Calculated properties

We ran transition-state theory on rev-vdW-DF2//r²SCAN+rVV10 (no better than guessing on published processes) on the initial uptake of tetrakis(dimethylamido)hafnium after the inhibitor bis(dimethylamino)dimethylsilane (100 Pa; a layer with a one-molecule gap in each cell wherever it stays) on clean C54 TiSi2(001) versus amorphous HfO2 with 6.7 OH groups per nm² (precursor supplied at 10 Pa) (remark: this method missed its lab check on sticking probabilities; first steps on ideal surfaces, not a film's selectivity; one patch of a glass that a learned potential made; the slab has a lower form; this approach missed its lab check on selectivity; uptake on HfO2 may be too high; uptake on TiSi2(001) may be too high) and found that its log10 of the uptake rate ratio, TiSi2(001) versus HfO2, 150 °C is 0.0, its log10 of the uptake rate ratio, TiSi2(001) versus HfO2, 250 °C is 0.0 and its log10 of the uptake rate ratio, TiSi2(001) versus HfO2, 350 °C is 0.3.